DFT results

W substituting for Ru at the Σ3 (112)[11̄0] symmetric tilt grain boundary in CsCl-type RuAl, solute coverage 1.15 atoms/nm² by PBEsol (remark: not checked against measurements) → segregation energy from the same sort of site in bulk RuAl (negative if bound) (most stable site) -0.72 eV